First-principles data

NaLiMnTa3O8 (R3m) | r²SCAN (remark: doubtful: it includes the strain energy of another functional's geometry) | E_mix (ref. Li2MnTa3O8 and Na2MnTa3O8, both R3m): -5.132 meV atom⁻¹